| Compound | Space group | System | Method | Remark | Result |
|---|---|---|---|---|---|
| amorphous phase of In-Ga-Zn-O with 1:3:2 cation stoichiometry | - | Ga atom (bonded to 5 O; to 4 O without the defect; 2.36 Å from the defect) at interstitial H (charge -1; as a hydroxyl; nearest metals Ga at 2.4 Å, Zn at 2.6 Å, In at 3.0 Å, Ga at 3.1 Å and Zn at 3.3 Å) | LAK on r2SCAN geometries | such values missed their lab check; a learned potential made the glass; metals trap two of the electrons, and in HSE06 such forms are almost never as stable as charge +1; includes a lasting rearrangement of the glass | quadrupole coupling C_Q of ⁷¹Ga 15.2 MHz |
| SOCl2 on β-Si3N4(0001) with surface coverages of 6.0 NH2/nm² and 6.0 NH/nm² | - | molecularly adsorbed at 0.67 per nm² | HSE06-D3//r2SCAN+rVV10 | not checked against measurements | adsorption energy (negative if bound) -0.79 eV |
| SiH3(NMe2) adsorbed on W(110), with half a layer of O in threefold hollows (2×1) | - | coverage 0.88 per nm², reacted: split into SiC2H8N (on O) and H (on W), 1 Si-H bond opened | rev-vdW-DF2 | not checked against measurements; other products may be lower | reactive adsorption energy from the gas (negative if exothermic) -1.64 eV |
| (2×2)-O/Ru(0001) (0.25 ML, hcp hollow) | - | surface Ru atom (bonded to O and 9 Ru, and to Br of the adsorbate; 1.1 Å below the adsorbate-free surface's top heavy atom; one of 5 alike) beside reacted Br2 (split into 2 × Br (on Ru)), surface coverage 0.99 nm⁻² | RPBE ΔSCF on r2SCAN+rVV10 geometries | other products may be lower | core-level Ru 3d5/2 binding energy (from the Fermi level, calibrated to one measured line) 280.19 eV; core-level Ru 3d5/2 binding-energy shift (relative to the substrate's own line) 0.20 eV |
| a-InGaZnO4 (cooling rate 3 K/ps) | - | O atom (neighbours Zn at 1.99 Å (which has 4 O), In at 2.04 Å (4 O), In at 2.10 Å (5 O); 2.31 Å from the defect) at an O vacancy (charge +2; the missing O was bonded to 2 In, 1 Ga and 1 Zn; nearest metals In at 2.3 Å, Zn at 2.4 Å, In at 2.4 Å, Ga at 2.7 Å and Zn at 3.2 Å) | r2SCAN ΔSCF | not checked against measurements; a learned potential made the glass; without the cell's charged background, about 0.2 eV higher per unit of positive charge | core-level O 1s binding-energy shift (relative to its element's mean in the defect-free film) 0.37 eV |
| wurtzite AlN | P63mc, hexagonal | P at an interstitial site, direction-averaged, defect charge -1, carrier-phonon scattering not included | PBEsol (partly with r2SCAN force constants) + T-matrix and Boltzmann transport | the same calculation in r2SCAN missed its lab check on dopants that give free carriers; the defect's scattering is probably a little low; rough, as it's largely extrapolated to long waves | lattice thermal conductivity at 300 K (1e21 defects/cm³) 21.8 W/(m K) |
| Hg | P6/mmm | r2SCAN structure | r2SCAN + spin-orbit coupling + Boltzmann transport with a constant mean free path | the same calculation in r2SCAN missed its lab check; the lattice has imaginary phonons at 295 K in one or more functionals | apparent carrier density from the size of the mean Hall coefficient at 295 K 0.550 ×10²² cm⁻³; Hall mobility at 295 K per nm of mean free path 3.85 cm²/(V s) |
| gas-phase reaction MoOF4 + B(OH)(OSiH3)2 → MoO(OB(OSiH3)2)F3 + HF | - | second reactant: a molecular model of boron's hydroxyl; surface modeled: silica | ωB97X-D3(BJ) | - | H-F distance (new bond in the second product) 0.93 Å; H-F Mayer bond order (new bond in the second product) 0.97 |
| Si2H6 adsorbed on the clean Ta(110) surface | - | coverage 0.81 per nm², reacted: split into Si2H2 (on Ta) and 4 × H (on Ta), 4 Si-H bonds opened | r2SCAN+rVV10 | - | nonlocal dispersion term of the adsorption energy -0.49 eV |
| zinc-blende ZnSe | F-43m | H migration by the interstitial mechanism, path: the lowest for long-range travel, charge +1 | DFT (r2SCAN) | not checked against measurements | lowest principal value of the saddle's elastic dipole less the ground state's orientation average (positive if it expands the crystal) -5.9 eV; middle principal value of the saddle's elastic dipole less the ground state's orientation average (positive if it expands the crystal) -0.9 eV; highest principal value of the saddle's elastic dipole less the ground state's orientation average (positive if it expands the crystal) -0.9 eV |
| interstitial O at the coincidence interface of NiAl(110) with Si-terminated 3C-SiC(111) | - | one solute atom per 1.16 nm², matched at 10:14 surface cells, rotated by 10.9°, SiC strained by 1.4% and -0.6% | RPBE | not checked against measurements; an idealized interface, with no sites tried inside the SiC | segregation energy from an interstitial site in bulk NiAl (negative if bound) (most stable site) -2.97 eV |
| amorphous Al2O3 on an amorphous InGaZn4O7 substrate | - | Al atom (bonded to 4 O at 1.75 to 1.83 Å; 1.5 Å into the amorphous Al2O3 from the interface) in a stack | r2SCAN ΔSCF on HSE06 geometries | atoms' shifts narrowly missed their lab check; one small model of the interface; the frozen core made Al's shifts 12% off in test molecules | core-level Al 2p binding-energy shift (relative to the mean line inside the amorphous Al2O3) 0.14 eV |
| hydroxylated h-La2O3(0001) (rearranged, surface OH) after OH → Cl substitution at 7.5 nm⁻² | - | removal of one surface atom as LaCl3(g), 1.20 nm² slab cell | r2SCAN+rVV10 | not checked against measurements; a rebuilt layer, which a real surface needn't reach; an upper bound | removal energy (at the easiest site found, with any ligands taken from the surface) 5.68 eV |
| HfO2 (amorphous, 6.7 surface OH per nm²) | - | C atom (in C5HF6O2; bonded to 3 F and C; one of 2 alike) of reacted hexafluoroacetylacetone (enol) (split into C5HF6O2 (on Hf) and H (on O)), surface coverage 0.84 nm⁻² | r2SCAN ΔSCF on r2SCAN+rVV10 geometries | not checked against measurements; one small patch, and a learned potential made the glass; other products may be lower | core-level C 1s binding-energy shift (relative to C bonded to 3 F and C in gaseous Hhfac, 1.34, 1.34, 1.34 and 1.52 Å from its heavy neighbours) -2.23 eV; initial-state part of the C 1s shift (relative to C bonded to 3 F and C in gaseous Hhfac, 1.34, 1.34, 1.34 and 1.52 Å from its heavy neighbours) -1.08 eV; final-state (screening) part of the C 1s shift (relative to C bonded to 3 F and C in gaseous Hhfac, 1.34, 1.34, 1.34 and 1.52 Å from its heavy neighbours) -1.15 eV |
| a-WO3 surface (4.1 OH nm⁻²) representing the native oxide of tungsten | - | tetrakis(dimethylamido)hafnium adsorbed on a full inhibitor layer of bis(dimethylamino)dimethylsilane (bound by SiMe2(NMe2)2 + 2 H* → SiC4H13N* + C2H7N; 2.0 per nm²), in-plane cell area 1.46 nm² | optB88-vdW//r2SCAN+rVV10 | not checked against measurements; one patch of a glass that a learned potential made; other bonds change too | molecular adsorption energy (negative if bound) -1.00 eV |
| the 180° domain wall on (100) in polar orthorhombic (Pca21) ZrO2 | - | with the tetragonal pattern kept and the polar layers in register, strained across the polar axis by 0% along a and +3% along b | HSE06 on r2SCAN+rVV10 geometries | not checked against measurements | wall energy 112.4 mJ/m²; barrier for the whole wall to move one step (with oxygen staying in its cation tetrahedron) 89.9 mJ/m² |
| 6-cation-layer α-Ga2O3(0001) slab (corundum, R-3c) in vacuum | - | indexed in a 5.0 × 5.0 × 13.4 Å basis, double-sided HF adsorption, 1 per side per 22 Å² cell | r2SCAN+rVV10 | not checked against measurements | mean bond length in cation layer 1 (counted from the surface, mean of both faces) 1.901 Å; mean bond length in cation layer 2 (counted from the surface, mean of both faces) 1.982 Å; mean bond length in cation layer 3 (counted from the surface, mean of both faces) 1.983 Å |
| the gas-phase dissociation Ge(OEt)⁻ → Ge + OEt⁻ | - | - | ωB97M-V//ωB97X-D3(BJ) | not checked against measurements; an atom's spin-orbit lowering may be too small | dissociation energy at 0 K 2.67 eV |
| neutral complex [SiF(OH)3] in water | - | tetrahedral, spin multiplicity 1 | B3LYP-D4/C-PCM with no outer waters | - | bond length from Si to F 1.612 Å; bond length from Si to hydroxide 1.620 Å |
| wurtzite AlN co-doped with Ca (4.17% of cation sites) and Si (4.17% of cation sites) | - | zero stress, one Al44Ca2Si2N48 special quasirandom structure (SQS) | hybrid DFT (HSE06) | the same calculation in r2SCAN+rVV10 missed its lab check | electromechanical coupling kt² 7.0 % |
| cubic diamond (C) | - | Sc at a substitutional site, q = -1 | DFT-PBEsol | from a small supercell, whose images affect the defect strongly | distance from Sc to C (the 4 nearest C) 1.89 Å; stretching force constant between Sc and C (the 4 nearest C) 27.7 eV/Å² |
| H2O2 on the 0.5 ML threefold-O (2×1) precovered Mo(110) surface | - | coverage 0.89 per nm², reacted: split into 2 × OH (on Mo), 1 O-O bond opened | vdW-DF2 | not checked against measurements; other products may be lower | reactive adsorption energy from the gas (negative if exothermic) -5.52 eV |
| the gas-phase ion-pair formation e⁻ + Al(CF3)Cl2 → Al(CF3)Cl⁺ (rearranged) + Cl⁻ + e⁻ | - | - | r2SCAN-D4//ωB97X-D3(BJ) | not checked against measurements | thermochemical threshold energy at 0 K 7.92 eV |
| CH2NCH2 adsorbed on Mo/N-terminated β-Mo2N(001) | - | - | rev-vdW-DF2 | the program warned about an electronic state | net Bader charge on the adsorbate -0.93 e; work function change on adsorption (one adsorbate per 1.08 nm²) -0.21 eV; highest harmonic wavenumber of the adsorbate 3085 cm-1 |